{"compound": "TiZnTe4", "space_group": "P2/m, No. 10", "method": "PBEsol", "shortest distance between two atoms [Å]": 2.682}
{"compound": "CoAl5", "space_group": "P2/m, No. 10", "method": "PBEsol", "shortest distance between two atoms [Å]": 2.532}
{"compound": "Ga5P4As", "space_group": "Cm, No. 8", "method": "PBEsol", "shortest distance between two atoms [Å]": 2.352}
{"compound": "AlPO4", "space_group": "P21, No. 4", "method": "PBE", "shortest distance between two atoms [Å]": 1.540}